Simulation summary

[LDA] InGaSe2 (P-3m1): electron effective mass m* = 0.07 m_0
[LDA] Ga3Sc2AlPN5 (P3): electron effective mass m* = 0.86 m_0
[r²SCAN] LuTiSi2O7 (C2/c) (remark: doubtful): electron effective mass m* = 5.51 m_0
[GGA-PBE] Ga3AlP4 (Pmm2) (remark: doubtful): electron effective mass m* = 0.19 m_0
[PBE+D3(BJ)] Hf2ZrS6 (R-3), +2.25% biaxial strain in the (0001) plane: electron effective mass m* = 0.71 m_0
[LDA] Ag3AsS3 (C2/c), -1% uniaxial strain along [001]: electron effective mass m* = 0.46 m_0
[GGA-PBE] KNaSbNbO6 (F-43m), +3% biaxial strain in the (110) plane, other dimensions held (remark: doubtful): electron effective mass m* = 0.33 m_0
[MS2] Ge3Si3N8 (P-6), +1.5% biaxial strain in the (0001) plane, other dimensions held: electron effective mass m* = 0.32 m_0
[PBE+D3(BJ)] GaAlO3 (Cm), +1% biaxial strain in the (001) plane: electron effective mass m* = 0.31 m_0
[WC] Si9Ge3N16 (P1) (remark: doubtful): electron effective mass m* = 0.98 m_0
[GGA-PBEsol] Ba3GeSe4 (Pm-3m): electron effective mass m* = 0.18 m_0
[LAK] AgInSeS (I212121), on the lattice of AgGaSeS: electron effective mass m* = 0.15 m_0
[r²SCAN] KLaHfO4 (P4/nmm): electron effective mass m* = 1.11 m_0
[GGA-PBE] cesium magnesium fluoride (Pm-3m), -1.5% uniaxial strain along [111]: electron effective mass m* = 0.44 m_0
[GGA-PBEsol] ZrGeO4 (I-4m2): electron effective mass m* = 0.60 m_0
[GGA-PBEsol] Pt4S4SeTe3 (R3m): electron effective mass m* = 0.35 m_0
[r²SCAN] Pb2HfTiO6 (P4mm), +0.75% biaxial strain in the (100) plane (remark: doubtful): electron effective mass m* = 0.68 m_0
[vdW-DF-cx] B5AlN6 (P31m): electron effective mass m* = 0.45 m_0
[GLLB-SC] Cd3ZnS3Se (Pm), +1.5% uniaxial strain along [010]: electron effective mass m* = 0.15 m_0
[LDA] GeSiN2O (Cm): electron effective mass m* = 0.41 m_0
[GGA-PBEsol] YInGa2N4 (R3m): electron effective mass m* = 0.26 m_0
[r²SCAN] MgCdH3F (Amm2): electron effective mass m* = 0.44 m_0
[GGA-PBE] cadmium(II) fluoride (P42/mnm), +2.4% biaxial strain in the (001) plane, other dimensions held: electron effective mass m* = 0.43 m_0; vs measured: unstrained CdF2 (Fm-3m): electron mass 0.4 m_e
[GGA-PBE] HInO2 (Pmn21), -3.6% biaxial strain in the (001) plane: electron effective mass m* = 0.24 m_0